First-principles data

When the reaction MoH2Cp2* → MoHCp2* + H* on Mo(110) precovered with 11.4 O per nm² (periodic surface cell of 1.75 square nanometres) is calculated with RPBE//rev-vdW-DF2 (remark: the layer has a lower arrangement that the search missed; the barrier may be far too high, as the path may not begin at the reactant's lowest pose; the layer rearranges into a higher form than its reference, and a lower one may exist; a lower path, on which other bonds change too, may exist), the transition-state energy referenced to the vapour-phase reactant is 2.82 eV.

When F atom transfer from adsorbed SiHF₃ to the Si-terminated C54-TiSi₂(111) surface, leaving SiHF₂* is calculated with r2SCAN+rVV10//rev-vdW-DF2 (remark: the same calculation in rev-vdW-DF2 missed its lab check; a lower path, on which other bonds change too, may exist), the transition-state energy referenced to the vapour-phase reactant is 1.03 eV.

We ran RPBE//rev-vdW-DF2 on the reaction Ru(hfac)2(CO)2* → Ru(CF3C(O)CC(CF3)O)(hfac)(CO)2* + H* on Ru(0001) (hfac: hexafluoroacetylacetonate) and found that its transition-state energy referenced to the vapour-phase reactant is 2.28 eV.

When SiHF₃(a) → SiF₃(a) + H(a) on the Ir(111) facet is calculated with RPBE//rev-vdW-DF2 (remark: the path may rise further; it probably has a faster way to split; only an estimate, as no saddle converged; the top lies below the separated reactants or products), the transition-state energy referenced to the vapour-phase reactant is 0.14 eV.

We ran r2SCAN+rVV10//rev-vdW-DF2 on the reaction CO* → C* + O* on Rh(111) precovered with 4.0 CHC per nm² (periodic surface cell of 1.01 square nanometres) (remark: the same calculation in rev-vdW-DF2 missed its lab check on clean surfaces' barriers; the barrier may be too high, as the path starts above the reactants' lowest state; the surface itself rearranges; the layer rearranges into a higher form than its reference, and a lower one may exist; the slab's lower magnetic state isn't used) and found that its transition-state energy referenced to the vapour-phase reactant is 1.23 eV and its change in transition-state energy from the clean surface, with both energies relative to the gas is 0.70 eV.